{"formula": "indium tantalate", "sg": "Cmmm", "xc": "DFT-PBEsol", "ΔEf [eV atom⁻¹]": -2.37}
{"formula": "KCdSbBr6", "sg": "P312", "xc": "DFT (LDA)", "ΔEf [eV atom⁻¹]": -1.25}
{"formula": "ordered TiGe0.25Si1.75", "sg": "P4mm", "xc": "DFT-PBEsol", "ΔEf [eV atom⁻¹]": -0.45}
{"formula": "cubic dititanium carbide", "xc": "LAK", "ΔEf [eV atom⁻¹]": -0.72}
{"formula": "ScNi2Si", "sg": "P6_3/mmc", "xc": "DFT-HSE06", "remark": "doubtful: it includes the strain energy of another functional's geometry", "ΔEf [eV atom⁻¹]": -0.79}
{"formula": "SnPb3S3Se", "sg": "Pmmm", "xc": "r2SCAN+SOC", "ΔEf [eV atom⁻¹]": -0.52}
{"formula": "arsenic triselenide", "sg": "C2/m", "xc": "HSE06+D3(BJ)", "remark": "doubtful: it includes the strain energy of another functional's geometry", "ΔEf [eV atom⁻¹]": -0.10, "expt.": "As2Se3 (phase not stated): formation enthalpy = -24.5 kcal/mol (298 K)"}
{"formula": "zinc metatitanate", "sg": "Cmc2_1", "xc": "r2SCAN+rVV10", "ΔEf [eV atom⁻¹]": -2.65, "expt.": "ZnTiO3 (R-3): formation enthalpy = -309.1 kcal/mol (298 K)"}